r²SCAN+rVV10 predicts that the (110) surface of IrCo2Al in P4/mmm (7.4 Å film) has a spin polarisation near the Fermi level of -47.27 % and a largest spin moment on one atom of 1.894 μB.